First-principles data

Task: estimate the r²SCAN result for GdB6O9(OH)3 [R3c].
Answer: magnetic moment at the Gd site 6.90 Bohr magnetons

Task: estimate the r²SCAN result for Al1 O6 Pt1 Sr2 [R-3m].
Answer: N_4d(E_F) of Sr in states/(eV·Sr atom) 0.026, N_5d(E_F) of Pt in states/(eV·Pt atom) 0.63, N_3p(E_F) of Al in states/(eV·Al atom) 0.007 and N_2p(E_F) of O in states/(eV·O atom) 0.22

Q: What does r²SCAN give for WMo15 [Cmmm]?
A: The CIELAB lightness L* is 81, the color coordinate a* is 0.00, the CIE 1976 b* coordinate is -1 and the CIELAB chroma C* is 1.

Task: estimate the r²SCAN+rVV10 result for C16H14CuO6 [P21/c].
Answer: number of 3d electrons per copper atom in filled states 9.2, centre of gravity of the occupied Cu 3d states with respect to the top of the valence band -2.12 eV, number of 1s electrons per hydrogen atom in filled states 0.6, centre of gravity of the occupied H 1s states with respect to the top of the valence band -5.75 eV, number of 2p electrons per carbon atom in filled states 2.7 and centre of gravity of the occupied C 2p states with respect to the top of the valence band -4.76 eV

Task: estimate the r²SCAN result for Ni2 Si1 Y1 [P6_3/mmc].
Answer: volume 15.8 Å3/atom

Task: estimate the r²SCAN+U result for MgCo4O8 [C2/m].
Answer: mean Bader basin volume V_Bader of Mg 4.9 Å^3, mean Bader basin volume V_Bader of Co 6.9 Å^3 and mean Bader basin volume V_Bader of O 12.3 Å^3

Task: estimate the r²SCAN result for YScPt6 [P4/mmm].
Answer: unscreened free-carrier plasma energy ħω_p 4.66 eV, smallest principal Drude plasma energy ħω_p 4.33 eV, lowest plasmon frequency 12.38 eV, solar absorptance α_s (opaque) 43 %, daylight transmission at 10 nm thickness 11 % and hyperbolic window width 0.00 eV

Q: What does r²SCAN give for Ge8 Ni1 Sc4 [Pmm2]?
A: The number of 3d electrons per scandium atom in filled states is 1.9, the occupied Sc 3d band center relative to the Fermi level is -2.08 eV, the number of 3d electrons per nickel atom in filled states is 8.9, the occupied Ni 3d band center relative to the Fermi level is -2.62 eV, the number of 4s electrons per germanium atom in filled states is 1.4 and the occupied Ge 4s band center relative to the Fermi level is -8.65 eV.